{"formula": "clinopyroxene MgGeO3", "case": "(110) surface", "xc": "band alignment (HSE06, as a correction to r²SCAN+rVV10)", "remark": "about 0.3 eV less on a face of like energy", "Ev(InP) − Ev (HSE06, lowest-energy facet) [eV]": 2.58}